Simulation summary

When the W<sub>Hf</sub> defect in polar orthorhombic hafnium(IV) oxide (space group Pca2<sub>1</sub>) (charge -1, spin 3/2, about C1 symmetry, nucleus: Hf with 7 O at 2.05 to 2.27 Å, 3.4 Å from the atom with the most spin) is calculated with DD-PBE0 on HSE06 geometries (remark: hardly checked against measurements for such a metal; the electron may be partly the host's own; the isotropic part lacks core polarization), the isotropic ¹⁷⁷Hf hyperfine coupling a is 7.20 MHz and the axial ¹⁷⁷Hf hyperfine coupling b (A∥ = a + 2b) is 0.20 MHz.